PBE+D3(BJ) predicts that an I substitutional on S (IS) (site 4 of 4) in orthorhombic NbWMo2S8 (space group Pmm2) (sublattice concentration 1/16) has a ΔE_sub of 0.75 eV.
DFT-PBE gives a B substitutional on Cd (BCd) in tetragonal ordered Mg0.8Cd0.2O (space group I4/m) (sublattice concentration 1/4) a ΔE_sub of 0.10 eV.
MACE-MPA-0 (machine-learned potential) predicts that a Cd substitutional on Al (CdAl) in rhombohedral Sc2InAl2N5 (space group R-3m) (sublattice concentration 1/8) has a ΔE_sub of 4.43 eV.
DFT-PBEsol predicts that a P substitutional on Se (PSe) in rhombohedral GeSb2Se2Te2 (space group R-3m) (sublattice concentration 1/8) has a ΔE_sub of 0.84 eV.
MACE-MPA-0+D3(BJ) (machine-learned potential) gives I substituting for Te (site 1 of 6) in BiSb5Te6 (space group P3m1) (1 in 18) a ΔE_sub of -0.46 eV.
vdW-DF-cx predicts that a Si substitutional on Al (SiAl) in hexagonal Al2GaB3N3P3 (space group P-62m) (sublattice concentration 1/6) (remark: doubtful: it includes the strain energy of another functional's geometry) has a ΔE_sub of -0.03 eV.
SevenNet-0 (machine-learned potential) predicts that a Si substitutional on Al (SiAl) in tetragonal ordered Al0.5Ga0.5As (space group P4/mmm) (sublattice concentration 1/8) has a ΔE_sub of 0.89 eV.
DFT-r2SCAN gives an As substitutional on Te (AsTe) (3-fold site) in a sheet of GeIn2Te4 (sublattice concentration 1/16) (remark: doubtful) a ΔE_sub of 1.00 eV.
r2SCAN+SOC gives a Cd substitutional on Al (CdAl) in tetragonal ordered Al0.5Ga0.5P (space group P-4m2) (sublattice concentration 1/8) (remark: doubtful: it includes the strain energy of another functional's geometry) a ΔE_sub of 2.18 eV.
SCAN predicts that C substituting for P (next to 2 Ga and 2 In) in In4GaAlP6 (space group Pm) (1 in 12) (remark: doubtful: it includes the strain energy of another functional's geometry) has a ΔE_sub of 3.50 eV.
DFT-PBEsol gives a Hf substitutional on Nb (HfNb) in orthorhombic Ta2NbSi6 (space group C222) (sublattice concentration 1/4) (remark: doubtful: it includes the strain energy of another functional's geometry) a ΔE_sub of 0.13 eV.
DFT (LDA) gives Bi substituting for Pb in MgAu2PbSn2 (space group R3m) (1 in 4) (remark: doubtful: it includes the strain energy of another functional's geometry) a ΔE_sub of 0.03 eV.
LAK gives a Zn substitutional on Al (ZnAl) in rhombohedral ScAlO3 (space group R32) (sublattice concentration 1/8) (remark: doubtful: it includes the strain energy of another functional's geometry) a ΔE_sub of 5.74 eV.
DFT (LDA) predicts that Sn substituting for Al in NiAl (space group R-3m) (1 in 16) (remark: doubtful: it includes the strain energy of another functional's geometry) has a ΔE_sub of 1.59 eV.
DFT-PBEsol predicts that Sn substituting for Al in Ga2AlN2As (space group P3m1) (1 in 4) has a ΔE_sub of 3.13 eV.
DFT-PBEsol gives a Si substitutional on Al (SiAl) (10-fold site) in rhombohedral RuCuAl4 (space group R-3m) (sublattice concentration 1/16) a ΔE_sub of -0.42 eV.